## rock salt Al0.75Sc0.25N with Mg on 2.08% of the cation sites and Zr on 2.08% of the cation sites, stress-free, one quasi-random Al34Sc12ZrMgN48 cell
r2SCAN+rVV10 results
mean net Bader charge of Al: 2.53 e
mean net Bader charge of Sc: 1.89 e
mean net Bader charge of Mg: 1.71 e
mean net Bader charge of Zr: 2.38 e
mean net Bader charge of N: -2.35 e

## ZB AlN containing 25% zinc and 25% tin (cation basis), stress-free, one quasi-random Al24Zn12Sn12N48 cell
r2SCAN+rVV10 results
mean net Bader charge of Al: 2.49 e
mean net Bader charge of Sn: 2.00 e
mean net Bader charge of Zn: 1.09 e
mean net Bader charge of N: -2.02 e

## cubic rocksalt (B1) Al₀.₆₇Sc₀.₃₃N with calcium and titanium substituting 4.17% and 4.17% of the cations, respectively, stress-free, one quasi-random Al28Sc16Ti2Ca2N48 cell
r2SCAN+rVV10 results
mean net Bader charge of Al: 2.52 e
mean net Bader charge of Sc: 1.89 e
mean net Bader charge of Ca: 1.36 e
mean net Bader charge of Ti: 2.10 e
mean net Bader charge of N: -2.24 e